1. Fe3GaSi2 (P6/mmm): SevenNet-l3i5 (machine-learned potential) ΔHf -0.39 eV/atom
2. ordered Hf0.25Zr1.75N (P3m1): PBEsol ΔHf -1.32 eV/atom
3. Ba2SrIn2As3P (Cm): r²SCAN ΔHf -1.04 eV/atom
4. IrPt2Sn4 (R-3m): PET-OMat-S (machine-learned potential) ΔHf -0.42 eV/atom